First-principles data

1. ordered Al0.875In0.125P (P-3m1): DFT-r2SCAN lattice constant a 7.250 Å, lattice constant c 5.842 Å, density 3.443 g/cm³, mean distance to the nearest neighbour 2.510 Å